First-principles data

formula & space group & theory & crystallographic density D$_x$ [g/cm^3] & signed distance to the hull of all other phases (positive above) [meV/atom] & E$_{coh}$ [eV per atom] & N(E$_F$) [per eV per atom] \\
\hline
Ru$_3$TaC & Pm-3m & r²SCAN & 12.63 & 206 & 6.97 & 0.64 \\
Ni$_4$CoSb$_4$Te & P3m1 & r²SCAN & 8.47 & 76 & 3.74 & 0.51 \\